Crystal	Case	Theory	Result
ferroelectric orthorhombic HfO2	complex formed by a Si atom occupying a Hf lattice site and a C atom occupying an O lattice site, charge -2, at a 4-fold site of O, C1 symmetry, atom: the defect's Si, with 3 O and 1 C as neighbours	r2SCAN meta-GGA	Einstein frequency along the stiffest axis (all other atoms fixed) 550 cm⁻¹; second-highest vibrational wavenumber from the single-atom partial Hessian (all other atoms frozen) 520 cm⁻¹; Einstein-oscillator wavenumber ν̃_E for one atom vibrating along its axis of smallest force constant in an otherwise rigid lattice 430 cm⁻¹
4H-SiC	complex formed by a vanadium atom occupying a Si lattice site and a F atom occupying a C lattice site, 4H polytype, charge -1, Cs symmetry, atom: the defect's F, with 1 Si and 1 V as neighbours	RPBE at r²SCAN's lattice	Einstein frequency along the stiffest axis (all other atoms fixed) 674 cm⁻¹